Compound	Symmetry	Case	Theory	Remark	Result	expt.
Mg2CuAg3	R-3m	-	LDA	-	volume 16.9 Å³ per atom	-
MoReNi4	C2/m	-	PBE	-	theoretical band gap 0.00 eV	-
ordered Sn0.125Si0.875C	Pm, no. 6	-	PBE	-	static dielectric constant 11.0	-
AuCu3Sn4(010) slab	C2/m, no. 12	8.5-Å-thick slab	LDA	-	work function 4.58 eV	-
boron phosphide	-	(110)-oriented film, roughly 10 Å in thickness, outermost P sites occupied by Sb	vdW-DF-cx	-	density of states within about 0.2 eV of the Fermi level 0.167 states/eV per atom	-
Heusler NbRu2Al(110) slab	-	8.7-Å-thick slab	PBEsol	-	density of states within about 0.2 eV of the Fermi level 0.591 states/eV per atom	-
Rb2Bi3	Fmmm, no. 69	neutral point defect v_Bi (6-fold site), bismuth-rich, 30 atoms/cell	LDA	doubtful: it includes the strain energy of another functional's geometry	formation energy 1.02 eV	-
rock salt rubidium bromide	Fm-3m, no. 225	-	HSE06	-	theoretical widest gap near the Fermi level 5.562 eV; theoretical gap between filled and empty levels 5.562 eV	band gap = 7.4 eV (rocksalt)
2H-indium arsenide(10-10) slab	-	11.3-Å-thick slab	LDA	-	electron affinity 4.66 eV	InAs (phase not stated): electron affinity = 4.9 eV (vacuum-cleaved surface)
NaH2As3O9	P-1	neutral O vacancy (site 4 of 9), 30-atom cell, from the pure elements	r²SCAN	doubtful: it includes the strain energy of another functional's geometry	formation energy 2.86 eV	-
PdNiSi2(100) slab	Pmn21, no. 31	6.8-Å-thick slab	PBE	-	density of states within about 0.2 eV of the Fermi level 0.420 states/eV per atom	-
Co3NiSi8	Cmmm, no. 65	neutral point defect Si_i, supercell of 24 atoms	PBE	-	density of states within about 0.4 eV of the Fermi level 0.242 states/eV per atom	-
Ta2NbN3(010) slab	Amm2, no. 38	8.8-Å-thick slab	r²SCAN	doubtful: it includes the strain energy of another functional's geometry	surface energy 3.38 J/m²	-
Al6As2PSb3	P31m, no. 157	-	PBE	-	formation energy -0.30 eV per atom	-
Mn2FeCo5	I4/mmm, no. 139	-	PBE	doubtful: it includes the strain energy of another functional's geometry	energy of mixing from MnFe3 and MnCo3 in the P4/mmm structure -45.44 meV/atom	-
Ba3TaTi2O9	P4/mmm, no. 123	neutral point defect v_Ba (site 1 of 2), supercell of 30 atoms	PBE	-	density of states within about 0.4 eV of the Fermi level 0.000 states/eV per atom	-
W2MoS6	-	point defect Bi_W (site 1 of 2) in a sheet, doped with 25% bismuth	LDA	-	work function 5.75 eV	-
ordered Ge1.5Si1.5N4	P-6, no. 174	point defect C_N (next to 3 Si), doped with 12.5% carbon	HSE06	-	theoretical gap between filled and empty levels 0.000 eV	-
TiTaSi2(100) slab	Immm, no. 71	5.4-Å-thick slab	PET-OMat-S (machine-learned potential)	-	surface energy 1.91 J/m²	-
Sn2Ge2TeSe3	Cm, no. 8	-	PBE	doubtful	hole mass (harmonic mean over directions) 0.207 m_e	-
Ta4Mo2SiCN4	Imm2, no. 44	-	PBEsol	doubtful: it includes the strain energy of another functional's geometry	formation energy -0.60 eV per atom	-
Sr2Cu6P5	I4/mmm, no. 139	-	r²SCAN	-	density of states within about 0.4 eV of the Fermi level 0.199 states/eV per atom	-
TaWSi4	C2/m	(100) surface, 8.0 Å film	PBE	-	work function 4.38 eV	-
cubic BaMoO3	-	-	PBEsol	-	density of states within about 0.4 eV of the Fermi level 0.366 states/eV per atom	-